First-principles data

DFT (r2SCAN) gives SrNiUSe3 (Cmcm) a m*_h,a of 1.9 m₀, a hole effective mass along the b axis of 2.2 m₀ and a hole mass parallel to the c-axis of 2.8 m₀. DFT (r2SCAN) gives MoBi2O6 (P42/mnm, #136) a hole eff. mass (ab plane) of 1.4 m₀ and a hole mass parallel to the c-axis of 0.17 m₀. r2SCAN+U predicts that CrNaF4 (P21/c, #14) has a m*_h,a of 8.2 m₀. DFT (r2SCAN) predicts that Tb4N2Se3 (C2/m) has a m_h at 7° to the (001) plane normal of 0.35 m₀, a hole effective mass along the b axis of 1.2 m₀ and a hole effective mass m_h* at 7° from [100] of 3.2 m₀. r2SCAN+rVV10 gives C5H4NBr3 (C2/m, #12) a hole effective mass along the b axis of 0.85 m₀, a m*_h,a of 2.2 m₀ and a hole effective mass m_h* normal to the (001) plane of 7.4 m₀. r2SCAN+rVV10 gives LiYUSe4 (Imma) a hole effective mass along the b axis of 0.81 m₀, a hole mass parallel to the c-axis of 9.1 m₀ and a m*_h,a of 18 m₀. r2SCAN+rVV10 predicts that C14H15N3O3 (P-1, #2) has a hole mass 15° off [111] of 1.6 m₀ and a hole mass 8° off [1−11] of 3.6 m₀. r2SCAN+rVV10 predicts that RbSnSe2S (P-1) has a m*_h (∥ [111]) of 0.63 m₀, a hole mass 13° off [1−11] of 3.3 m₀ and a hole mass 16° off [10−1] of 4.5 m₀. r2SCAN+rVV10 gives TcNa3Cl7 (Cm, #8) a hole effective mass along the b axis of 30 m₀. DFT (r2SCAN) predicts that KSF5 (Pnma) has a hole mass parallel to the c-axis of 7.7 m₀, a hole effective mass along the b axis of 14 m₀ and a m*_h,a of 36 m₀. r2SCAN+rVV10 gives CaAtCl (C2/m) a hole effective mass along the b axis of 0.37 m₀, a m_h at 7° to the (001) plane normal of 7.2 m₀ and a hole effective mass m_h* at 7° from [100] of 32 m₀. DFT (r2SCAN) gives Sc3PrS6 (P21/m, #11) a hole mass 5° off [10−1] of 0.34 m₀, a hole effective mass along the b axis of 1.1 m₀ and a hole mass 7° off [101] of 1.6 m₀. DFT (r2SCAN) gives Al7Tl3S12 (P21, #4) a valence-band hole effective mass at an angle of 13° to c of 0.68 m₀, a hole effective mass along the b axis of 3.3 m₀ and an effective hole mass along a direction tilted 13° from the normal to the b–c plane of 4.4 m₀. r2SCAN+rVV10 gives GeH2SI2 (Cmc21, #36) a hole effective mass along the b axis of 0.44 m₀, a hole mass parallel to the c-axis of 0.48 m₀ and a m*_h,a of 15 m₀. DFT (r2SCAN) gives FeZn4Se5 (R3m, #160) a hole eff. mass (ab plane) of 3.6 m₀. r2SCAN+rVV10 predicts that NaAu(CN3S2)2·3H2O (P-1, #2) has a hole effective mass m_h* at 2° from [100] of 2.7 m₀ and an effective hole mass along a direction 7 degrees from the crystallographic b axis of 30 m₀. r2SCAN+U gives CoSbP2O8 (P-1, #2) a m*_h,a of 8.3 m₀. DFT (r2SCAN) predicts that Ta2MgBa3O9 (P-3m1, #164) has a hole eff. mass (ab plane) of 2.1 m₀ and a hole mass parallel to the c-axis of 2.2 m₀. r2SCAN+U gives NaFe2Mo2O8(OH)·H2O (Cm) a m*_h,a of 9.9 m₀ and a hole effective mass along the b axis of 20 m₀. r2SCAN+rVV10 gives MgTe (P63/mmc, #194) a hole eff. mass (ab plane) of 1.6 m₀ and a hole mass parallel to the c-axis of 0.38 m₀. r2SCAN+rVV10 gives LuNaP2Se6 (P-31c, #163) a hole eff. mass (ab plane) of 2.8 m₀ and a hole mass parallel to the c-axis of 2.5 m₀. DFT (r2SCAN) predicts that HgLiKS2 (I-4m2, #119) has a hole eff. mass (ab plane) of 2.4 m₀ and a hole mass parallel to the c-axis of 0.32 m₀. r2SCAN+rVV10 predicts that YLi3Br6 (C2, #5) has a m_h at 11° to the (001) plane normal of 0.97 m₀, a hole effective mass m_h* at 11° from [100] of 2.8 m₀ and a hole effective mass along the b axis of 5.3 m₀. r2SCAN+rVV10 gives C3H8CaNO7P (P21, #4) a m_h at 9° to the (001) plane normal of 4.1 m₀ and a hole effective mass m_h* at 9° from [100] of 16 m₀. r2SCAN+U predicts that CoPbRb2F6 (C2/m, #12) has an effective hole mass along a direction tilted 12° from the normal to the b–c plane of 5.2 m₀, a valence-band hole effective mass at an angle of 12° to c of 16 m₀ and a hole effective mass along the b axis of 18 m₀. r2SCAN+rVV10 gives InZnAsTe (R3m, #160) a hole eff. mass (ab plane) of 0.48 m₀ and a hole mass parallel to the c-axis of 0.47 m₀. r2SCAN+rVV10 predicts that C11H11Cl4N3OPd (P-1, #2) has an effective hole mass along a direction 3 degrees from the crystallographic b axis of 8.1 m₀. DFT (r2SCAN) gives Er2Mo3O10(SeO3)2·H2O (P21/m) a m*_h,a of 2.9 m₀ and a hole effective mass along the b axis of 3.5 m₀. r2SCAN+rVV10 gives K2DyTmSe4 (P2/m) a m*_h,a of 0.49 m₀, a hole effective mass along the b axis of 0.49 m₀ and a hole effective mass m_h* normal to the (001) plane of 3.0 m₀. DFT (r2SCAN) gives BaNbF6 (P-1) a hole mass 7° off [1−11] of 25 m₀. r2SCAN+U+rVV10 gives NiCaKCl6 (C2, #5) a hole mass 14° off [10−1] of 18 m₀, a hole mass 16° off [101] of 38 m₀ and a hole effective mass along the b axis of 41 m₀. DFT (r2SCAN) gives LuCaIO6 (P-31c, #163) a hole eff. mass (ab plane) of 5.2 m₀ and a hole mass parallel to the c-axis of 18 m₀.